First-principles data

WMoO4 (P-421m) | GGA-PBEsol | density of states within about 0.4 eV of the Fermi level 0.272 states/eV per atom
ZrTiGe2Si2 (P2) | SCAN | density of states within about 0.4 eV of the Fermi level 0.350 states/eV per atom
intermetallic MnFe2PtNi8 (Pmmm) | DFT-LDA (remark: doubtful) | density of states within about 0.4 eV of the Fermi level 1.014 states/eV per atom
ZrNb5CN5 (P4mm) | AM05 | density of states within about 0.4 eV of the Fermi level 0.449 states/eV per atom